Computed values

tetragonal Cs2ZrF4I2 (P4/mmm, #123) by GGA-PBE => Fermi-level density of states 0.515 states/eV per atom
AlB2-type magnesium diboride (P6/mmm, #191), +1.5% uniaxial strain along [1-100] by r²SCAN => Fermi-level density of states 0.220 states/eV per atom, mean Fermi speed 8.771 10⁵ m/s, strain energy 2.727 meV/atom, tension-positive uniaxial stress 6.408 GPa